Simulation summary

## AlPb3 [Pm-3m]
PET-OMAD-S (machine-learned potential) results
remark: doubtful: the cell and its end members may not have kept one structure
mixing energy relative to Pb and Al in the Fm-3m structure: 166.5 meV per atom

## PbAl3 [Pm-3m]
EAM (force field) results
remark: doubtful: the cell and its end members may not have kept one structure
mixing energy relative to Pb and Al in the Fm-3m structure: 225.1 meV per atom